First-principles data

formula & space group & case & functional & remark & result \\
\hline
amorphous indium gallium zinc oxide with an atomic ratio of In:Ga:Zn = 3:1:2 & - & In atom (with a share of the trapped electrons; neighbours O at 2.13, 2.13, 2.22, 2.52 and 2.63 Å; nearest metal In at 3.15 Å; 1.77 Å from the defect) at an O vacancy (charge 0; the missing O was bonded to 3 In; nearest metals In at 1.8 Å, In at 1.8 Å, In at 2.1 Å, Ga at 3.6 Å and Zn at 3.7 Å) & LAK ΔSCF on r2SCAN geometries & not checked against measurements; a learned potential made the glass & EB(In 3d) − ⟨EB(In 3d, defect-free film)⟩ -0.39 eV \\
rupture of the silicon–carbon bond of the low-k organosilicate model compound SiF₃-CH₃ by HF in an aqueous medium & - & extra explicit waters: 6, etchant: 1 M, mechanism: associative & LC-ωPBE-D3(BJ)/SMD//B3LYP-D4 & this method missed its lab check & ΔG(separated reactants → product complex) at 25 °C -72.2 kJ mol⁻¹ \\
gas-phase reaction Cr(tfac)3 → Cr(tfac)2 + tfac & - & tfac: trifluoroacetylacetonato & PBE0-D3(BJ) & - & reactant Cr-O distance to the leaving group 1.970 Å; total WMBO to the leaving ligand 0.79; q_Bader(LG), reactant (LG = leaving group) -0.66 e; De (frozen fragment geometries) 482 kJ mol⁻¹ \\
Si₃Ge (P-4m2) at a substitutional B doping level of 1.5×10²¹/cm³ (12.5% of Ge positions) & - & ordered alloy, neutral dopants in a periodic supercell, undoped r2SCAN lattice parameters, without SOC & TASK on r2SCAN geometries & not checked against measurements & doped-to-undoped band velocity ratio at the Fermi surface, corrected for supercell band folding 0.99; unfolded spectral weight at the Fermi level 98 %; B-projected weight of the band at EF 3.2 %; projected weight of the undoped band on the atom to be replaced, at the Fermi surface 4.3 % \\
clean Ru(0001) & - & tricarbonyl(trimethylenemethane)ruthenium adsorbed on a full inhibitor layer of aniline (bound by aniline → C6H6N* + ½ H2; 1.9 per nm²), 1.57 nm² supercell & rev-vdW-DF2//r2SCAN+rVV10 & not checked against measurements & E_ads of the molecule (negative = bound) -3.33 eV \\
clean TiN(100) & - & RuO4 adsorbed on a full inhibitor layer of butylamine (bound by BuNH2 → C4H10N* + ½ H2; 5.6 per nm²), less one molecule per cell,, 1.78 nm² supercell & transition-state theory on optB88-vdW//r2SCAN+rVV10 & not checked against measurements; the adsorbed precursor has a lower state, perhaps behind a barrier; with estimated vibrations & Arrhenius desorption activation energy of the intact molecule at 250 °C 2.98 eV; log10 of the rate coefficient for molecular desorption in s⁻¹ at 150 °C -17.8; log10 of the rate coefficient for molecular desorption in s⁻¹ at 250 °C -10.9; log10 of the rate coefficient for molecular desorption in s⁻¹ at 350 °C -6.3 \\
scandium aluminum nitride (ScAl₇N₈) & Cm, no. 8 & substitutional Mg on the Al site (Mg(Al)), ordered compound, not a random alloy, Wyckoff site 2a, 4 × N at d_avg = 1.91 Å & r2SCAN with HSE06 band edges + a polaron self-interaction correction & this method missed its lab check on levels & ZPL (e⁻ capture at q = 0) 4.24 eV; relaxation energy E_rel (electron capture, initial charge 0) 0.60 eV; average vibrational quantum for electron capture by a centre of charge 0 71 meV; lower bound on the Huang–Rhys factor S for electron capture in charge state 0 8.4; classical nonradiative multiphonon (NMP) barrier for electron capture in charge state 0 5.47 eV; spectral width of the emission at T = 300 K (e⁻ capture, initial q = 0) 0.52 eV \\
Zr-substituted perovskite SrTiO₃ (1 Zr on Ti sites per 8 formula units) & - & stress-free, space group R3, pseudocubic axes a ≤ b ≤ c, single domain at 0 K and fixed strain & DFT (LDA) & the same calculation in r2SCAN+rVV10 missed its lab check; the cell is polar, so this may be a frozen ferroelectric's response; omits the quantum motion that keeps real SrTiO3 non-polar & lowest principal value of the static dielectric constant κ 99.1; intermediate principal static dielectric constant 115; static relative permittivity εr (maximum principal value) 115 \\
alpha-aluminum(III) oxide & - & substitutional C on the O site next to substitutional C on the O site (C(O)–C(O)), charge state -2 & DFT (r2SCAN) & - & Bader partial charge q on one aluminum atom lying 2.6 Å from the defect center 2.48 e; Bader partial charge q on one oxygen atom lying 3.1 Å from the defect center -1.69 e; Bader partial charge q on one aluminum atom lying 3.1 Å from the defect center 2.50 e; average partial charge from Bader analysis of 2 oxygen atoms 3.5 Å away from the defect center -1.68 e \\
CaNiGa₂ intermetallic & Cmcm, no. 63 & DFT-r2SCAN optimised structure, a0 < c0 < b0 & DFT (PBEsol) & - & average carrier speed at the Fermi level 6.17 ×10⁵ m/s \\
amorphous SiO₂ with 4.1 OH/nm² & - & reaction O-H* + SiMe2(C2H4CF3)(NMe2) → O-SiMe2(C2H4CF3)* + HNMe2 (SiMe2(C2H4CF3)(NMe2) = (dimethylamino)dimethyl(3,3,3-trifluoropropyl)silane), 1.45 nm² supercell & r2SCAN+rVV10 & not checked against measurements; one patch of a glass that a learned potential made; the slab has a lower form & energy change of reaction from isolated reactants to adsorbed products -1.61 eV; ΔE, separated reactants → separated products -1.16 eV; desorption energy E_des of the gas-phase product 0.45 eV \\
amorphous In-Ga-Zn oxide (In:Ga:Zn = 3:1:1) & - & O atom (bonded to 1 In and 2 Ga; 2.50 Å from the defect) at an O vacancy holding two H (charge 0; as two H on metals; the missing O was bonded to 3 In and 1 Ga; nearest metals Ga at 1.8 Å, In at 2.3 Å, In at 2.7 Å, In at 2.7 Å and In at 3.4 Å) & LAK on r2SCAN geometries & such values missed their lab check; a learned potential made the glass & ¹⁷O QCC (C_Q) 5.10 MHz \\
rock-salt magnesium monoxide & - & substitutional N on the O site (N(O)), charge +1, spin 1, about D3d symmetry, nucleus: Mg with 5 O at 2.01 to 2.10 Å and 1 N at 2.22 Å, 2.22 Å from the atom with the most spin, mean of 6 alike & r2SCAN on HSE06 geometries & - & ²⁵Mg nuclear quadrupole coupling constant 1.24 MHz; ∫(ρ↑ − ρ↓) dV over the atom's Voronoi cell 0.008 electrons \\
gas-phase dissociation Mo(O)EtCl → MoEtCl + O & - & - & B2GP-PLYP-D3(BJ)//ωB97X-D3(BJ) & not checked against measurements; a ground state's spin is unsure & ΔE_diss(0 K) 6.60 eV \\
vacuum-separated ZrO₂ (100) slab containing 6 cation planes and constructed from the antipolar orthorhombic structure (space group Pbca) & - & planes indexed using lattice constants 10.1, 5.3, 5.1 Å, after adsorption of 4 H₂O on each face of the 27 Å² cell & r2SCAN+rVV10 & not checked against measurements & distance between cation planes 1 and 2, counting inward from the surface (average of top and bottom faces) 2.318 Å; distance between cation planes 2 and 3, counting inward from the surface (average of top and bottom faces) 2.708 Å; distance between cation planes 3 and 4, counting inward from the surface (average of top and bottom faces) 2.327 Å \\
bare Cu(111) & - & ordered monolayer of the alkyne C14H26 (R-C≡CH → RCC* + ½ H2, R = dodecyl), 4.55 molecules per nm², 1 per cell & BEEF-vdW on rev-vdW-DF2 geometries & not checked against measurements & average reaction energy per adsorbate (uncoated surface and gas as reference, negative = favourable) -1.01 eV; bare-surface work function Φ0 4.98 eV \\
the aqueous cleavage of the Si-N bond of Si(NHSiH3)2(NH2)-NHSiH3 (a cluster model of silicon nitride) by acid hydrolysis with H3O⁺ & - & 3 further explicit waters, etchant at 1 mol/L, associative path & r2SCAN-D4/SMD//B3LYP-D4 & this method missed its lab check; the change with temperature is unreliable; ωB97M-V's Si-N barriers are far below those from measured etch rates & common logarithm of the transition-state theory (TST) rate per bond per second in 1 molar etchant at 80 °C 7.8; common logarithm of the transition-state theory (TST) rate per bond per second in 1 molar etchant at 160 °C 7.9 \\
freestanding (001)-oriented nonpolar Pbcn HfO₂ thin film with a thickness of 4 cation layers & - & indices based on a 4.9 × 5.7 × 5.2 Å unit cell, bare surfaces & HSE06 on r2SCAN+rVV10 geometries & not checked against measurements; the k-mesh can miss a band edge & ionisation potential averaged over the two faces 7.61 eV; E_vac − E_CBM averaged over both faces 2.56 eV; calculated energy gap (counting any surface states) 5.1 eV \\
gaseous Al(OEt)2 & - & name: diethoxoaluminium & ωB97M-V without VV10//ωB97X-D3(BJ) & - & total dipole moment 1.22 D \\
beta-ZrF₄ (100) & - & ligand transfer F* + BCl3 → Cl* + BFCl2, which hands Cl to a top Zr atom (originally bonded to 6 F; already with 2 Cl in place of as many F), 1.54 nm² surface cell & rev-vdW-DF2//r2SCAN+rVV10 & not checked against measurements; includes a rearrangement after desorption; other bonds change too & desorption energy of the product molecule -0.73 eV \\
amorphous indium gallium zinc oxide with an atomic ratio of In:Ga:Zn = 2:1:1 & - & O atom (bonded to 2 In and 1 Zn; 1.97 Å from the defect) at interstitial H (charge -1; as a hydroxyl; nearest metals Ga at 2.4 Å, In at 2.7 Å, In at 2.9 Å, Zn at 2.9 Å and In at 3.1 Å) & LAK on r2SCAN geometries & such values missed their lab check; a learned potential made the glass; the structure isn't a minimum in HSE06; it may ionize in a larger cell; metals trap two of the electrons, and in HSE06 such forms are almost never as stable as charge +1; includes a lasting rearrangement of the glass & ¹⁷O QCC (C_Q) 4.31 MHz \\
gaseous Ph & - & name: phenyl radical & PBE0-D3(BJ)//ωB97X-D3(BJ) & this method's mean absolute error is over its lab check's limit & AEA 0.92 eV \\
fcc elemental rhodium & - & Au on a lattice site (Au(Rh)) & DFT (PBEsol) & this method missed its lab check & defect relaxation volume 3.4 Å³; dE_f/dε for biaxial strain in the (111) plane, tension positive -91 meV/%; formation energy change per unit tensile strain under [100] uniaxial stress -24 meV/% \\
the reaction SiI4* → SiI3* + I* on Co/Si-terminated CoSi(100) & - & - & r2SCAN+rVV10//rev-vdW-DF2 & the same calculation in rev-vdW-DF2 missed its lab check; the slab's lower magnetic state isn't used; further bonds break past the saddle & apparent activation energy relative to the gas-phase reactant -3.51 eV \\
Al substituting for one Mo atom at a depth of 0.7 Å in Mo(111) & - & - & BEEF-vdW on rescaled rev-vdW-DF2 geometries & the same calculation in rev-vdW-DF2 missed its lab check on pure metals & Al_Mo defect formation energy with chemical potentials from solid Al and solid Mo -0.73 eV; segregation energy relative to the equivalent site 5.2 Å below the surface (negative if this site is favored) -0.60 eV \\
otherwise clean Si(001)-2×1 & - & reaction Br* + H* → HBr(g) (recombinative desorption) at facing atoms of two dimer rows (Ge-Br and Ge-H), 2.36 nm² cell & RPBE//r2SCAN+rVV10 & r2SCAN+rVV10 missed its lab check on barriers; a bare dimer is flat rather than buckled in some state; a state with two lone dangling bonds may have a lower, spin-polarized form; no saddle was found & ΔE‡ 1.11 eV \\
amorphous In-Ga-Zn oxide (In:Ga:Zn = 4:2:3) & - & In atom (bonded to 6 O at 2.05 to 2.26 Å), defect-free, quenched sample 2 & LAK on r2SCAN geometries & such values missed their lab check, which had only other elements; a learned potential made the glass & quadrupole coupling constant C_Q of ¹¹⁵In -122 MHz \\
Al (aluminium) & Fm3̄m, no. 225 & interstitial-substitutional O-S pair, with S replacing Al and displaced from the ideal lattice site,, supercell of 108 sites, pair distance 2.94 Å, 1 shared host neighbour, O with 4 and S with 3 neighbouring Al & DFT (r2SCAN) & - & displacement of S from the ideal lattice site 0.71 Å \\
low-density amorphous InGaZnO₄ (5.24 g/cm³) & - & O atom (bonded to 3 In at 2.08 to 2.26 Å), quenched structure 5, no defects & LAK on r2SCAN geometries & such values missed their lab check; a learned potential made the glass & ¹⁷O QCC (C_Q) -1.92 MHz \\
the gas-phase reaction GaMeF2 → GaMeF + F & - & - & a collision-limit estimate on CCSD(T)//PBE0-D3(BJ) & not checked against measurements & common logarithm of an upper bound on the high-pressure-limit rate constant in s⁻¹ at 200 °C -42.2; common logarithm of an upper bound on the high-pressure-limit rate constant in s⁻¹ at 300 °C -31.9; common logarithm of an upper bound on the high-pressure-limit rate constant in s⁻¹ at 400 °C -24.6 \\
Sc-doped ZnO (P63mc, 2.78% of Zn sites substituted, 1.2×10²¹ cm⁻³) & - & neutral dopants arranged periodically, fixed undoped r2SCAN cell, without spin-orbit interaction & TASK on r2SCAN geometries & not checked against measurements & EF − EC (undoped host with the same number of electrons in jellium) 1.150 eV \\
SiFI on CsCl-structured RuSi(110), mixed Ru/Si termination & - & - & RPBE//rev-vdW-DF2 & the same calculation in rev-vdW-DF2 missed its lab check & formation energy ΔEf with respect to gaseous HF, SiH₄, HI and H₂ -2.24 eV \\